hybrid DFT (HSE06) run on In4MnS8Sn in R3m, neutral sulfur interstitial (S_i), 28-atom simulation cell, with respect to the elemental phases (remark: not the ground state; doubtful: it includes the strain energy of another functional's geometry) finished: formation energy = 1.60 eV
DFT (r2SCAN) run on Fe4Ni3Pt in P4/mmm, neutral iron-site vacancy (V_Fe), 32-atom simulation cell, with respect to the elemental phases finished: formation energy = 1.84 eV
MACE-MPA-0 (machine-learned potential) run on SrPuO4 in R-3m, neutral Pu-on-Sr antisite, 24-atom cell, from the pure elements finished: formation energy = -2.65 eV
vdW-DF2 run on Ge3IrSr in I4mm, neutral iridium-site vacancy (V_Ir), 25-atom simulation cell, with respect to the elemental phases (remark: doubtful: it includes the strain energy of another functional's geometry) finished: formation energy = 1.33 eV
DFT (r2SCAN) run on HgIr2O6 in P-31m, neutral iridium-site vacancy (V_Ir), 27-atom simulation cell, with respect to the elemental phases finished: formation energy = 4.53 eV
DFT (PBEsol) run on AlSc2Si2 in Immm, neutral silicon-site vacancy (V_Si), 40-atom simulation cell, with respect to the elemental phases finished: formation energy = 2.06 eV
DFT-LDA run on AgCuGeHgSe4 in I-4, neutral silver antisite on the germanium site (Ag_Ge), 32-atom simulation cell, with respect to the elemental phases (remark: doubtful: it includes the strain energy of another functional's geometry) finished: formation energy = 1.82 eV
r2SCAN+SOC run on ordered CaPt2Ga1.5Al0.5 in P-4m2, neutral platinum-site vacancy (V_Pt) (site 2 of 3), 30-atom simulation cell, with respect to the elemental phases (remark: doubtful: it includes the strain energy of another functional's geometry) finished: formation energy = 2.03 eV
DFT (r2SCAN) run on Ag2Ba2Sr in P4/mbm, neutral strontium antisite on the silver site (Sr_Ag), 30-atom simulation cell, with respect to the elemental phases finished: formation energy = 1.80 eV
PET-OMAD-S+D3(BJ) (machine-learned potential) run on ordered Cd0.2Hg0.4Zn0.4Te in Cm, neutral mercury-site vacancy (V_Hg) (site 1 of 2), 30-atom simulation cell, with respect to the elemental phases finished: formation energy = 1.33 eV
hybrid DFT (HSE06) run on ordered Ga0.75Al0.25As0.375Sb0.625 in Pm, neutral arsenic-site vacancy (V_As) (site 3 of 3), 32-atom simulation cell, with respect to the elemental phases (remark: doubtful: it includes the strain energy of another functional's geometry) finished: formation energy = 4.05 eV
DFT (PBEsol) run on AgCu2SbSe4 in I-42m, neutral silver antisite on the selenium site (Ag_Se), 32-atom simulation cell, with respect to the elemental phases finished: formation energy = 1.18 eV
DFT-LDA run on ordered In0.25Ga0.75P0.375As0.625 in P1, neutral arsenic antisite on the gallium site (As_Ga) (site 4 of 6), 32-atom simulation cell, with respect to the elemental phases (remark: doubtful: it includes the strain energy of another functional's geometry) finished: formation energy = 1.98 eV
PET-OMat-S (machine-learned potential) run on F6NbTi in Fm-3m, neutral titanium interstitial (Ti_i), 32-atom simulation cell, with respect to the elemental phases finished: formation energy = 4.41 eV
MACE-MPA-0 (machine-learned potential) run on GaInO4Zn in R3m, neutral nitrogen interstitial (N_i), 28-atom simulation cell, with respect to the elemental phases finished: formation energy = 3.94 eV
DFT (PBEsol) run on B4P2AsSb in R3m, neutral Sb vacancy, 72-atom cell, from the pure elements finished: formation energy = 2.58 eV
hybrid DFT (HSE06) run on Sc3In3Al2N8 in P3m1, neutral In-on-Al antisite (site 2 of 2), 32-atom cell, from the pure elements (remark: doubtful: it includes the strain energy of another functional's geometry) finished: formation energy = 3.20 eV
hybrid DFT (HSE06) run on Hf3NiPdSi3 in Amm2, neutral palladium antisite on the hafnium site (Pd_Hf) (next to 6 Hf, 4 Pd and 5 Si), 48-atom simulation cell, with respect to the elemental phases (remark: doubtful: it includes the strain energy of another functional's geometry) finished: formation energy = 1.34 eV
r2SCAN+SOC run on IrLa6P2Se3 in P-1, neutral lanthanum interstitial (La_i), 36-atom simulation cell, with respect to the elemental phases (remark: doubtful: it includes the strain energy of another functional's geometry) finished: formation energy = 3.19 eV
r2SCAN+rVV10 run on AlF6MnTl in P312, neutral aluminum interstitial (Al_i), 27-atom simulation cell, with respect to the elemental phases (remark: doubtful: it includes the strain energy of another functional's geometry) finished: formation energy = 1.93 eV
DFT (PBEsol) run on wurtzite-stannite Cu2GeMnS4, neutral germanium antisite on the manganese site (Ge_Mn), 32-atom simulation cell, with respect to the elemental phases finished: formation energy = 1.25 eV
HSE06+D3(BJ) run on ordered InSe0.75S0.25 in Imm2, neutral indium interstitial (In_i), 32-atom simulation cell, with respect to the elemental phases (remark: doubtful: it includes the strain energy of another functional's geometry) finished: formation energy = 1.76 eV
optPBE-vdW run on AlCdCuS3 in Cm, neutral aluminum antisite on the copper site (Al_Cu), 36-atom simulation cell, with respect to the elemental phases (remark: doubtful: it includes the strain energy of another functional's geometry) finished: formation energy = 2.03 eV
DFT (r2SCAN) run on GaAl7As4Sb4 in R3, neutral Al vacancy (site 2 of 3), 32-atom cell, from the pure elements finished: formation energy = 2.22 eV
DFT (PBEsol) run on weberite CrF7Na2Ni, neutral fluorine-site vacancy (V_F) (next to 1 Cr and 1 Ni), 44-atom simulation cell, with respect to the elemental phases (remark: not the ground state) finished: formation energy = 4.59 eV
hybrid DFT (HSE06) run on As2Ga5InP4 in C222, neutral gallium interstitial (Ga_i), 24-atom simulation cell, with respect to the elemental phases (remark: doubtful: it includes the strain energy of another functional's geometry) finished: formation energy = 4.03 eV
DFT (PBEsol) run on C4HfTa3 in Cmmm, neutral carbon-site vacancy (V_C) (next to 1 Hf and 5 Ta), 32-atom simulation cell, with respect to the elemental phases finished: formation energy = 0.61 eV
DFT (PBEsol) run on MoPt2Si3 in Pmc2_1, neutral platinum antisite on the silicon site (Pt_Si) (next to 2 Mo, 4 Pt and 2 Si), 24-atom simulation cell, with respect to the elemental phases finished: formation energy = 2.27 eV
vdW-DF2 run on Hf3Ir12Sc in P4/mmm, neutral hydrogen interstitial (H_i), 32-atom simulation cell, with respect to the elemental phases (remark: doubtful: it includes the strain energy of another functional's geometry) finished: formation energy = 0.69 eV
rVV10 run on ordered GaSe0.375S0.625 in P3m1, neutral sulfur-site vacancy (V_S) (site 2 of 5), 48-atom simulation cell, with respect to the elemental phases finished: formation energy = 3.08 eV
DFT (r2SCAN) run on Ga7P6Sb in R3m, neutral phosphorus-site vacancy (V_P) (site 6 of 6), 42-atom simulation cell, with respect to the elemental phases finished: formation energy = 3.62 eV
DFT (PBEsol) run on CeCr4Mn3O12 in Im-3, neutral chromium-site vacancy (V_Cr), 40-atom simulation cell, with respect to the elemental phases (remark: not the ground state) finished: formation energy = 2.54 eV